Simulation summary

## TiBr2(a) + H(a) → TiBr(a) + HBr(a) on C54 TiSi2(111) (Si-terminated)
RPBE//rev-vdW-DF2 results
remark: this method puts whole depositions too far uphill
reaction energy with each species adsorbed separately: 1.01 eV

## monoclinic HfO2(-111) hydroxylated with 2.3 terminal OH, 2.3 bridging OH and 2.3 H2O per nm², etch step *Hf + *OH + HF(g) + NH3(g) → *Hf-F + H2O(g) + NH3(g) (HF turning OH into H2O, with NH3 as the proton's relay), lateral cell area of 1.31 nm²
HSE06-D3(BJ)//r2SCAN+rVV10 results
remark: not checked against measurements; the product is barely a minimum
final-state energy before desorption, relative to the separated reactants: -1.98 eV

## elementary step SiH2Cl2* + * → SiH2Cl* + Cl* on Rh(211)
RPBE//rev-vdW-DF2 results
remark: not checked against measurements; a bond is so stretched that an adsorbate may be little more than its pieces
reaction energy with each species adsorbed separately: -2.17 eV

## the reaction SiH3CH3* → SiH2CH3* + H* on Si-terminated tetragonal MoSi2(112) precovered with 14.5 F per nm², 1.24 nm² cell
optB88-vdW//rev-vdW-DF2 results
remark: not checked against measurements; the surface itself rearranges; the layer has a lower arrangement that the search missed; may include a further rebuilding of the surface
reaction energy with each species adsorbed separately: -0.07 eV

## reaction Ru(CH3C(O)CC(CH3)O)(acac)2* → Ru(acac)2* + CH3C(O)CC(CH3)O* on Ru/Si-terminated CsCl-type RuSi(110), acac: acetylacetonate
rev-vdW-DF2 results
remark: this method puts whole depositions too far uphill
reaction energy with each species adsorbed separately: -0.34 eV

## AlN (0001) growth surface, 2×2, with N adatoms and H surface coverage, reaction NH2(g) + H* → NH3(g) (abstraction by a radical) at a surface N adatom, 1.00 nm² slab cell
ωB97M-V//r2SCAN+rVV10 results
remark: not checked against measurements
reaction energy from separated reactants to separated products: 0.35 eV

## the reaction CH3NHCH2* → CH3NHCH* + H* on Si-terminated MnP-type RhSi(011) (axes b < a < c)
RPBE//rev-vdW-DF2 results
remark: not checked against measurements
reaction energy with each species adsorbed separately: 0.19 eV

## MoOCl(ad) → MoO(ad) + Cl(ad) on β-Mo2N(001) (Mo/N-terminated)
optB88-vdW//rev-vdW-DF2 results
remark: this method puts whole depositions too far uphill
reaction energy with each species adsorbed separately: 0.89 eV

## a-SiO2 (4.1 OH/nm²), reaction O-[C3H9Si]* + MoOF4 → O-MoOF3* + [C3H9Si]F at a full inhibitor layer of (dimethylamino)trimethylsilane (bound by SiMe3(NMe2) + H* → SiC3H9* + C2H7N; 2.8 per nm²), lateral cell area: 1.45 nm²
rev-vdW-DF2//r2SCAN+rVV10 results
remark: not checked against measurements; one patch of a glass that a learned potential made; the separated products may be too high; the slab has a lower form
reaction energy from the separated reactants to the separated products: 0.12 eV

## the reaction Ru(C2H5)(CO)2* → Ru(CO)2* + C2H5* on Ru(0001)
r2SCAN+rVV10//rev-vdW-DF2 results
remark: this method puts whole depositions too far uphill
reaction energy with each species adsorbed separately: -0.12 eV

## bare TiN(100), reaction Mo(PhEt)2 → Mo(PhEt)* + PhEt* (Mo(PhEt)2 = bis(ethylbenzene)molybdenum), 1.16 nm² cell
optB88-vdW//r2SCAN+rVV10 results
remark: not checked against measurements; a structure isn't fully relaxed
ΔE_rxn (separated reactants → adsorbed products): -2.34 eV

## Mo (110), bare, reaction MoO2Cl2 → MoOCl2* + O* at a full inhibitor layer of ethanol (bound by EtOH → C2H5O* + ½ H2; 5.9 per nm²), lateral cell area: 1.54 nm²
optB88-vdW//r2SCAN+rVV10 results
remark: not checked against measurements; the inhibitors move aside, over an unknown barrier
ΔE_rxn (separated reactants → adsorbed products): -3.43 eV

## fluorinated α-Al2O3(1-102), with 8.2 terminal F and 8.2 bridging F per nm², etch step *AlF3 + *O + HF(g) + HF(g) → *AlF3-F + *O-H + HF(g) (HF splitting its H-F bond over AlF3 and O, with a second HF as the proton's relay), lateral cell area of 1.22 nm²
rev-vdW-DF2//r2SCAN+rVV10 results
remark: not checked against measurements; the surface is metastable, as it has a lower form
reaction energy from the separated reactants to the separated products: -1.25 eV

## a-TiO2, reaction Ti-O + H2 → Ti-H + H-O of one molecule with one Ti-O bond, representative scissile bond of 1.92 Å, attacked Ti center 6-fold coordinated by O, departing O 3-fold by Ti, angled 102° and 160° from that bond
rev-vdW-DF2 on r2SCAN+rVV10 geometries results
remark: the same calculation in r2SCAN+rVV10 missed its lab check on reaction energies; a learned potential made the glass; other bonds change too; the search is unsure in glasses with a metal; reducing the cations instead may be far more favourable; the attacked bond doesn't fully break
reaction energy relative to the gas-phase molecule and the pristine glass (negative = exothermic): 1.65 eV

## otherwise clean Si(001)-2×1, reaction SiH2Cl* → SiH2* + Cl* (decomposition of an adsorbed fragment; the group's Cl moves to a surface Si atom that is three or more bonds from its site, and its Si atom bonds to a surface Si atom that is two bonds from its site) at the two atoms of one dimer (Si-SiH2Cl and Ge-Cl), 2.36 nm² cell
r2SCAN+rVV10 results
remark: not checked against measurements
reaction energy to the product, at the best site found: -0.83 eV

## elementary step CH2CCHC* + * → CHCCHC* + H* on Ir(111)
optB88-vdW//rev-vdW-DF2 results
remark: not checked against measurements
reaction energy with each species adsorbed separately: 0.27 eV

## the reaction AlH2(N(CH3)3)* → AlH(N(CH3)3)* + H* on W(110)
RPBE//rev-vdW-DF2 results
remark: this method puts whole depositions too far uphill
reaction energy with each species adsorbed separately: -0.22 eV

## amorphous WO3 with 4.1 × 10¹⁴ OH/cm² (model of W native oxide), reaction O-H* + Ru(tmm)(CO)3 → O-Ru(CO)3(tmm·H)* (Ru(tmm)(CO)3 = tricarbonyl(trimethylenemethane)ruthenium), lateral cell area: 1.46 nm²
ωB97M-V//r2SCAN+rVV10 results
remark: not checked against measurements; one patch of a glass that a learned potential made
ΔE_rxn (separated reactants → adsorbed products): -1.23 eV

## a-InGaZnO4 (6.9 OH/nm²), reaction [C6H6N]* + Hf(NMe2)4 → NMe2* + [C6H6N]Hf(NMe2)3 (Hf(NMe2)4 = tetrakis(dimethylamido)hafnium) at a full inhibitor layer of aniline (bound by aniline + OH* → C6H6N* + H2O; 4.3 per nm²), less one molecule per cell,, lateral cell area: 1.16 nm²
HSE06-D3(BJ)//r2SCAN+rVV10 results
remark: not checked against measurements; may be too low, as electrons probably enter the slab's coarsely sampled conduction band; one patch of a glass that a learned potential made; the slab has a lower form
ΔE_rxn (separated reactants → adsorbed products): 0.28 eV
reaction energy from the separated reactants to the separated products: 0.58 eV

## BPSG with an atomic ratio B:P:Si = 3:2:14 (modeled as Si28B6P4O75), reaction Si-O + H2O → Si-OH + H-O of one molecule with one Si-O bond, average of 3 typical bonds
r2SCAN on r2SCAN+rVV10 geometries results
remark: the same calculation in r2SCAN+rVV10 missed its lab check on reaction energies; the glass is a bond-switching model
reaction energy relative to the gas-phase molecule and the pristine glass (negative = exothermic): 0.45 eV

## phosphosilicate glass with one P to eight Si (modelled as Si32P4O74), reaction Si-O + H2 → Si-H + H-O of one molecule with one Si-O bond, mean over 3 typical bonds
r2SCAN+rVV10 results
remark: this method missed its lab check on reaction energies; the glass is a bond-switching model
reaction energy relative to the gas-phase molecule and the pristine glass (negative = exothermic): 1.32 eV

## p(2×2) buckled-dimer reconstruction of clean Si(100), etch step F2(g) → 2 F (each on 1 Si) (F2 breaking its F-F bond), periodic slab with a lateral area of 1.18 nm²
r2SCAN+rVV10 results
remark: not checked against measurements
product energy minus the sum of the isolated reactant energies: -9.66 eV

## clean GaAs(001)-c(4×4)β surface, reaction 2 As (top layer) → As2(g) + a dimer vacancy (desorption of a group V dimer) at the two atoms of one dimer (bare As and bare As), at the center dimer of a dimer block, 1.28 nm² supercell
r2SCAN+rVV10 results
remark: not checked against measurements; for the first to leave a perfect terrace
reaction energy to the separated products: 4.65 eV

## the reaction SiI* → I* + Si* on Si-terminated NbSi2(10-12)
r2SCAN+rVV10//rev-vdW-DF2 results
remark: not checked against measurements; a pose with a barely broken bond is lower
reaction energy with each species adsorbed separately: -0.26 eV

## fluorinated β-Ga2O3(010), with 11.6 F per nm², ligand transfer F* + GeCl4 → Cl* + GeFCl3, which hands Cl to a top Ga atom (originally bonded to 3 F and 2 O), 1.37 nm² cell
rev-vdW-DF2//r2SCAN+rVV10 results
remark: not checked against measurements; the ligand ends on another atom; the surface is metastable, as it has a lower form
reaction energy from the separated reactants to the separated products: -0.21 eV
product desorption energy: 0.14 eV

## loss of one Cl atom from adsorbed SiCl3N(CH3)2 to the Co/Si-terminated CoSi(100) surface, leaving SiCl2N(CH3)2* and Cl*
optB88-vdW//rev-vdW-DF2 results
remark: not checked against measurements; an adsorbed state has a lower form, perhaps behind a barrier
reaction energy with each species adsorbed separately: -1.30 eV

## cleavage of iodine from surface-bound SiH2I, with SiH2 and I both staying adsorbed, on TaSi2(10-12) terminated by silicon
r2SCAN+rVV10//rev-vdW-DF2 results
remark: not checked against measurements; the surface itself rearranges
reaction energy with each species adsorbed separately: -0.75 eV

## reaction H2O* + Cl* → HCl* + OH* on Si-terminated NiSi2(111)
r2SCAN+rVV10//rev-vdW-DF2 results
remark: not checked against measurements
reaction energy with each species adsorbed separately: 0.27 eV

## amorphous Si3N4 with 4.3 NH2 and 4.3 NH per nm², reaction N-H* + Hf(NMe2)4 → N-Hf(NMe2)3* + HNMe2 (Hf(NMe2)4 = tetrakis(dimethylamido)hafnium) at a full inhibitor layer of butanoic acid (bound by nPrCOOH + NH2* → C4H7O2* + NH3; 4.3 per nm²), less one molecule per cell,, 1.16 nm² cell
r2SCAN+rVV10 results
remark: not checked against measurements; its edge-sharing tetrahedra may be unusually reactive; one patch of a glass that a learned potential made; the separated products may be too high; the slab has a lower form
reaction energy from the separated reactants to the separated products: 1.02 eV

## wurtzite CoO(0001) with 5.7 bridging OH per nm² (a model of native cobalt oxide), reaction AcOH → OAc* + H* (by O-H scission; AcOH = acetic acid), lateral cell area: 1.40 nm²
optB88-vdW//r2SCAN+rVV10 results
remark: not checked against measurements; this method nearly closes the oxide's gap
annealed-surface reaction energy, separated reactants to adsorbed products: -1.71 eV

## the reaction Ti(C2H5)CpCl2* → Ti(C2H4)CpCl2* + H* on Al-terminated Al3Ti(110)
RPBE//rev-vdW-DF2 results
remark: this method puts whole depositions too far uphill; a bond is so stretched that an adsorbate may be little more than its pieces
reaction energy with each species adsorbed separately: 0.65 eV

## a-Ta2O5 (4.7 OH/nm²) after the reaction O-H* + Ru(EtCp)2 → O-Ru(EtCp)* + EtCpH, reaction Ru(EtCp)* + H2 → RuH* + EtCpH, lateral cell area: 1.27 nm²
rev-vdW-DF2//r2SCAN+rVV10 results
remark: not checked against measurements; one patch of a glass that a learned potential made; the slab has a lower form
overall reaction energy, separated reactants to separated products (annealed surface): 4.06 eV